DFT results

compound & symmetry & case & functional & remark & result \\
\hline
AlNi & Pm$\bar{3}$m & under [100] uniaxial tensile stress & RPBE & - & σ$_{true}$ (tension, ε = 15%) 7.73 GPa; σ$_{true}$ (tension, ε = 17.5%) 8.80 GPa; σ$_{true}$ (tension, ε = 20%) 9.90 GPa; σ$_{true}$ (tension, ε = 22.5%) 11.0 GPa; σ$_{true}$ (tension, ε = 25%) 12.6 GPa; σ$_{true}$ (tension, ε = 27.5%) 14.6 GPa \\
MoP & P-6m2 & WC-type structure, in tension along [10-10], other stresses relaxed & DFT-r2SCAN & - & σ$_{true}$ (tension, ε = 15%) 30.9 GPa; σ$_{true}$ (tension, ε = 17.5%) 32.6 GPa; σ$_{true}$ (tension, ε = 18.4%) 32.8 GPa; σ$_{true}$ (tension, ε = 20%) 32.5 GPa; σ$_{true}$ (tension, ε = 22.5%) 30.1 GPa \\
InP & F-43m & in tension along [221], other stresses relaxed & DFT-PBEsol & - & σ$_{true}$ (tension, ε = 22.5%) 10.3 GPa \\
Al & Fm-3m & under a constant hydrostatic pressure of 8 GPa, in tension along [100], other stresses relaxed, stress and strain counted from the hydrostatic state & DFT-PBEsol & past the first instability in r2SCAN & σ$_{true}$ (tension, ε = 17.5%) 14.8 GPa; σ$_{true}$ (tension, ε = 20%) 16.2 GPa; σ$_{true}$ (tension, ε = 22.5%) 17.5 GPa; σ$_{true}$ (tension, ε = 25%) 18.6 GPa; σ$_{true}$ (tension, ε = 27.5%) 19.5 GPa; σ$_{true}$ (tension, ε = 30%) 20.1 GPa \\